Computed values

| Compound | System | Method | Remark | Vacuum-aligned HOMO level of the starting slab [eV] | Energy of the lowest unoccupied state of the initial slab, referenced to vacuum [eV] |
|---|---|---|---|---|---|
| amorphous SiO2 with a surface OH density of 4.1 nm⁻² | etch step (*O)SiF3 + Cl2(g) → *OCl + SiClF3(g) (Cl2 breaking the last Si-O back bond; once the site has reacted with 2 HF), Si site with initial Si-F bond lengths of 1.56, 1.57 and 1.57 Å and Si-O of 1.60 Å, cleavage of the 1.60 Å bond, 1.45 nm² surface cell | r²SCAN+rVV10 | one patch of a glass that a learned potential made; one site of one small amorphous model; the surface is metastable, as it has a lower form | -8.19 | -1.76 |